Computed values

Hf1 Te6 Ti1 Zr1 (space group Cm, monoclinic) was studied in rev-vdW-DF2, where its ΔEf equals -0.80 eV per atom.
Within HLE17, O2 V1 (space group I4₁/a, tetragonal) (on the lattice of NbO2) is found to have a maximum local spin moment of 1.257 Bohr magnetons.
Ga4 Pd2 Sc1 (space group R3̄m, rhombohedral) (+2% uniaxial strain along [11-20]) was studied in PET-OMAD-S (machine-learned potential), where its mean atomic volume equals 16.5 Å³/atom.
S2 Sb2 Se1 (space group I4₁md, tetragonal) was studied in r2SCAN (remark: doubtful: it includes the strain energy of another functional's geometry), where its ΔEf equals -0.13 eV per atom.
Within PET-OMAD-S (machine-learned potential), Al8 Ca1 Y3 (space group R3m, rhombohedral) is found to have a ΔEf of -0.49 eV per atom.
Au2 In2 Sb1 (space group P3̄m1, trigonal) (+2% biaxial strain in the (0001) plane, other dimensions held) was studied in SevenNet-0 (machine-learned potential), where its strain energy equals 5.331 meV/atom and its average in-plane stress (tensile positive) equals 1.605 GPa.
Hf1 N5 Ta2 Ti2 (space group R3̄m, rhombohedral) was studied in PBEsol (remark: doubtful), where its DOS near EF (about ±0.2 eV) equals 0.364 states/eV per atom.
Within MVS, PbCa2CuSi2O8 (space group P-3m1) (on the lattice of BaCa2CuSi2O8) is found to have a computed band-gap energy of 0.00 eV.
Within rev-vdW-DF2, F6 Hg1 Mo1 (space group R3̄m, rhombohedral) is found to have a median optical transition energy of 0.945 eV.
Ag2 Mn1 Sb2 Se6 (space group C2/m, monoclinic) was studied in r2SCAN, where its mean atomic volume equals 23.9 Å³/atom.
Within r2SCAN, Mg1 Sc1 Zn1 (space group P4/nmm, tetragonal) is found to have a mean atomic volume of 19.8 Å³/atom.
Within OFR2, AgCu (space group P4/mmm) (-1.5% uniaxial strain along [110]) is found to have a mean atomic volume of 14.1 Å³/atom.
Within PET-OMat-S (machine-learned potential), Ge7 P16 Si1 (space group R3̄, rhombohedral) is found to have an elastic stiffness c44 of 48.72 GPa, a Poisson's ratio (Hill) of 0.192, a polycrystalline longitudinal sound velocity of 5.729 km s⁻¹, an isotropic aggregate VS of 3.535 km s⁻¹ and an elastic-constant Debye temperature TD of 443.2 K.
Within r2SCAN+rVV10, Cl6 Ga1 Nb2 (space group C2/m, monoclinic) is found to have a mean atomic volume of 23.2 Å³/atom.
Ni5 Pd1 (space group C2/m, monoclinic) was studied in EAM (force field), where its mean atomic volume equals 11.6 Å³/atom.
Within SCAN+rVV10, Fe3 Mg1 O4 (space group Pm3̄m, cubic) (spins up-up-down) is found to have a DOS near EF (about ±0.2 eV) of 0.391 states/eV per atom, a DOS spin polarization near EF of -81.23 %, a maximum local spin moment of 3.637 Bohr magnetons and an energy referenced to the calculation started from parallel spins of 114.6 meV per Fe atom.